Computed values

## monoclinic O2Zr, Li(Zr), spin magnetic moments of 0 and 1 μB in charge states -1 and -2, respectively
DD-r2SCAN results
remark: one charge is never the lowest (negative U)
transition level above valence band (-1/-2): 2.26 eV
transition level below conduction band (-1/-2): 3.75 eV

## Ti_ad on free-standing ML SnO
HSE06 results
remark: the defect holds the carrier little better than the perfect sheet does; the same atoms are lower as another defect; one charge is never the lowest in HSE06 (negative U); such values missed their lab check
transition level above valence band (0/-1): 4.28 eV
transition level below conduction band (0/-1): -0.29 eV
transition level relative to the vacuum level (0/-1): -1.82 eV

## 2H-MoS2, Al(Mo)
r2SCAN+rVV10 with HSE06 band edges results
remark: a lower state may be missing; the carriers may be the host's own; this method missed its lab check
transition level above valence band (-1/-2): 0.93 eV
transition level below conduction band (-1/-2): 0.55 eV

## 3C-SiC [F-43m], O on C's site next to a vacancy of C, in its lowest form at each charge
DD-r2SCAN results
remark: not checked against measurements
transition level above valence band (+2/+1): 1.45 eV
pressure coefficient of the transition level's height above the valence band (+2/+1): -3 meV/GPa
pressure coefficient of the transition level's depth below the conduction band (+2/+1): 1 meV/GPa

## rhombohedral BaO3Ti [R3m, No. 160], C(O)
r2SCAN with HSE06 band edges results
remark: an unsure finite-size correction; the host's gap is unsure
transition level above valence band (+6/+4): 2.29 eV
transition level below conduction band (+6/+4): 1.67 eV

## baddeleyite-type HfO2, S(O), Wyckoff position 4e, coordinated by 3 Hf and 1 O at an average distance of 2.19 Å
G0W0@r2SCAN + r2SCAN relaxation energies results
remark: an unsure finite-size correction; the host's gap may be too narrow; not converged with the cell's size; not checked against measurements
transition level above valence band (+6/+4): 0.86 eV
transition level above valence band (+4/+2): 1.47 eV

## interstitial nitrogen within the layer of free-standing single-layer 2H-MoSe2
rev-vdW-DF2 results
remark: the same atoms are lower as another defect; such values missed their lab check
transition level above valence band (+1/0): 0.22 eV
transition level below conduction band (+1/0): 1.28 eV
transition level relative to the vacuum level (+1/0): -5.32 eV
transition level above valence band (0/-1): 1.59 eV
transition level below conduction band (0/-1): -0.10 eV
transition level relative to the vacuum level (0/-1): -3.94 eV

## Al atom adsorbed on the surface of a freestanding 1T-PtSe2 monolayer
r2SCAN+rVV10 results
remark: depends on the cell's size; the carrier is lower when delocalised; the same atoms are lower as another defect; such values missed their lab check
transition level above valence band (0/-1): 1.79 eV
transition level below conduction band (0/-1): -0.22 eV
transition level relative to the vacuum level (0/-1): -4.16 eV

## interstitial O in amorphous In-Ga-Zn oxide (In:Ga:Zn = 4:1:1), at a site where it rests at charge 0 as a peroxide ion, with O bonded to In at 2.21 Å, In at 2.24 Å, and O bonded to In at 2.16 Å, In at 2.19 Å, In at 2.36 Å
r2SCAN results
remark: a learned potential made the glass; not checked against measurements, and a related check on crystals missed; one site in one model
transition level above valence band (0/-2): 0.59 eV

## HfZrO4 [P21], Cr on Zr's site, an ordered alloy
r2SCAN with HSE06 band edges results
remark: less sure for a partly filled d or f shell; the host's gap may be too narrow; this method missed its lab check
transition level above valence band (+2/+1): 0.91 eV
transition level below conduction band (+2/+1): 4.79 eV
transition level above valence band (+1/0): 1.43 eV
transition level below conduction band (+1/0): 4.27 eV
transition level above valence band (0/-1): 2.03 eV
transition level below conduction band (0/-1): 3.67 eV

## Os adatom on a freestanding 2H-MoTe2 monolayer
r2SCAN+rVV10+SOC results
remark: the same atoms are lower as another defect; such values missed their lab check
transition level above valence band (+1/0): -0.11 eV
transition level below conduction band (+1/0): 1.15 eV
transition level relative to the vacuum level (+1/0): -5.06 eV
transition level above valence band (0/-1): 0.96 eV
transition level below conduction band (0/-1): 0.08 eV
transition level relative to the vacuum level (0/-1): -3.99 eV

## 1T-HfS2 [P-3m1, No. 164], W(Hf)
r2SCAN+rVV10 with HSE06 band edges results
remark: spin-orbit coupling matters here, and is left out; less sure for a partly filled d or f shell
transition level above valence band (+2/+1): 0.56 eV
transition level below conduction band (+2/+1): 1.30 eV
transition level above valence band (+1/0): 0.80 eV
transition level below conduction band (+1/0): 1.06 eV
transition level above valence band (0/-1): 1.11 eV
transition level below conduction band (0/-1): 0.74 eV

## alpha-quartz O2Si, P(O), energetically preferred configuration in each charge state
DD-r2SCAN results
remark: not checked against measurements
transition level above valence band (0/-1): 6.76 eV
pressure coefficient of the transition level's height above the valence band (0/-1): 30 meV/GPa
pressure coefficient of the transition level's depth below the conduction band (0/-1): 99 meV/GPa

## cubic BN, Mg(i)
G0W0@r2SCAN + r2SCAN relaxation energies results
remark: a lower state may be missing; the host's gap may be too narrow; not converged with the cell's size; not checked against measurements
transition level above valence band (+2/+1): 4.11 eV
transition level above valence band (+1/0): 4.71 eV

## rhombohedral GaInO4Zn [R3m, No. 160], Ag(i)
r2SCAN with HSE06 band edges results
remark: a lower state may be missing; less sure for a partly filled d or f shell; the host's gap may be too narrow
transition level above valence band (+2/+1): 0.90 eV
transition level below conduction band (+2/+1): 2.13 eV

## Si, N(Si), spin magnetic moments of 0 and 1 μB in charge states +1 and 0, respectively
DD-r2SCAN results
transition level above valence band (+1/0): 0.34 eV
transition level below conduction band (+1/0): 0.81 eV
measured: Si (Fd-3m): defect level below the conduction band = 0.19 eV (for N, donor, off-center substitutional), defect level below the conduction band = 0.33 eV (for N, donor, off-center substitutional site)

## wurtzite AlN [P63mc], N on Al's site, net spin 1 μB at charge -3 and 0 μB at charge -4, in a metastable form at charge -3
HSE06 results
remark: an unsure charge correction
transition level above valence band (-3/-4): 5.10 eV
transition level below conduction band (-3/-4): 0.50 eV

## P substitutional at the S site of freestanding single-layer 2H-WS2
r2SCAN+rVV10 results
remark: such values missed their lab check
transition level above valence band (0/-1): 0.56 eV
transition level below conduction band (0/-1): 1.41 eV
transition level relative to the vacuum level (0/-1): -5.39 eV

## bixbyite In2O3 [Ia-3], interstitial Na
HSE06 + a hydrogenic model with r2SCAN's band mass results
remark: a lower state may be missing; the host's gap may be too narrow; this method missed its lab check
transition level above valence band (+1/0): 2.58 eV
transition level below conduction band (+1/0): 0.03 eV

## C at the S site of monolayer GeS in its puckered, phosphorene-type phase (free-standing)
r2SCAN+rVV10 results
remark: such values missed their lab check
transition level above valence band (-1/-2): 2.27 eV
transition level below conduction band (-1/-2): -0.29 eV
transition level relative to the vacuum level (-1/-2): -3.07 eV

## free-standing monolayer 2H-WSe2 with Cl replacing Se next to a vacancy of Se in the opposite Se plane
HSE06 results
remark: such values missed their lab check
transition level above valence band (+1/0): 0.74 eV
transition level below conduction band (+1/0): 1.34 eV
transition level relative to the vacuum level (+1/0): -4.73 eV
transition level above valence band (0/-1): 1.75 eV
transition level below conduction band (0/-1): 0.32 eV
transition level relative to the vacuum level (0/-1): -3.72 eV

## monoclinic Al7GaN8 [Cm, No. 8], Mo(Ga), alloy with ordered site occupancies
G0W0@r2SCAN + r2SCAN relaxation energies results
remark: less sure for a partly filled d or f shell; an unsure finite-size correction; the host's gap may be too narrow; not converged with the cell's size; not checked against measurements
transition level above valence band (+3/+2): 1.27 eV

## α-Si3N4 [P31c], Zn on Si's site, on the 6c site with 4 N neighbours at a mean 1.73 Å
DD-RSH-CAM results
transition level above valence band (0/-1): 1.51 eV
transition level below conduction band (0/-1): 5.74 eV
transition level above valence band (-1/-2): 2.27 eV
transition level below conduction band (-1/-2): 4.98 eV

## extra Li atom in porous organosilicate glass (SiCOH) with two methyl groups to three Si, lowest-energy site per supercell, averaged over supercells
DD-PBE0 on r2SCAN geometries results
remark: not checked against measurements; the glass is a bond-switching model
transition level above valence band (+1/0): 8.42 eV